* amorphous InGaZnO4 of low density (5.53 g/cm³), Ga atom (bonded to 4 O; 3.51 Å from the defect) at interstitial H (charge -1; as a hydroxyl; nearest metals Zn at 2.4 Å, Ga at 2.5 Å, In at 2.5 Å, In at 2.8 Å and Ga at 3.2 Å): HSE06 on r2SCAN geometries (remark: such values missed their lab check; a learned potential made the glass; metals trap two of the electrons, and in HSE06 such forms are almost never as stable as charge +1; includes a lasting rearrangement of the glass) quadrupole coupling C_Q of ⁷¹Ga -11.5 MHz